According to optB88-vdW on rev-vdW-DF2 geometries, an ordered monolayer of the alkyne C20H38 (R-C≡CH → RCC* + ½ H2, R = octadecyl) on unmodified copper (111) (remark: this kind of calculation missed its lab check) has a most favourable monolayer density in terms of energy per molecule (of 3.64, 4.55 and 5.21) of 3.64 molecules/nm².